Calculated properties

Q: What does CCSD(T)//ωB97X-D3(BJ) give for the gas-phase dissociative ionization e⁻ + SiH(NHtBu) → SiH + NHtBu⁺ (rearranged) + 2 e⁻ (remark: not checked against measurements)?
A: The thermochemical threshold energy at 0 K is 9.38 eV.

Q: What does B2GP-PLYP-D3(BJ)//ωB97X-D3(BJ) give for the gas-phase dissociative ionization e⁻ + InCl3(py) → InCl2(py)⁺ + Cl + 2 e⁻ (py: pyridine) (remark: not checked against measurements)?
A: The thermochemical threshold energy at 0 K is 10.44 eV.

Q: What does ωB97M-V//ωB97X-D3(BJ) give for the reaction MgH(g) + e⁻ → Mg⁺(g) + H⁻(g) + e⁻ (remark: not checked against measurements)?
A: The thermochemical threshold energy at 0 K is 8.08 eV.

Task: estimate the PBE0-D3(BJ)//ωB97X-D3(BJ) result for the gas-phase dissociative ionization e⁻ + GaCl3(OMe2) → GaCl3 + Me2O⁺ + 2 e⁻ (remark: not checked against measurements).
Answer: thermochemical threshold energy at 0 K 10.58 eV

Q: What does r²SCAN-D4//ωB97X-D3(BJ) give for the gas-phase dissociative ionization e⁻ + BH(CO) → B(CO) + H⁺ + 2 e⁻ (remark: not checked against measurements)?
A: The thermochemical threshold energy at 0 K is 17.82 eV.

Q: What does ωB97M-V//ωB97X-D3(BJ) give for dissociative electron attachment to gas-phase (TaCl₅)2 yielding TaCl₅⁻ and TaCl₅ (remark: not checked against measurements)?
A: The thermochemical threshold energy at 0 K is -1.98 eV.

Task: estimate the B2GP-PLYP-D3(BJ)//ωB97X-D3(BJ) result for the gas-phase electron–GeF₃Cl collision process yielding the GeF₃⁺ fragment ion, a neutral Cl atom and 2 free electrons (remark: not checked against measurements).
Answer: thermochemical threshold energy at 0 K 14.05 eV

Q: What does B2GP-PLYP-D3(BJ)//ωB97X-D3(BJ) give for the gas-phase DEA reaction GaCl₂(PH₃) + e⁻ → GaCl(PH₃) + Cl⁻ (remark: not checked against measurements)?
A: The thermochemical threshold energy at 0 K is -1.18 eV.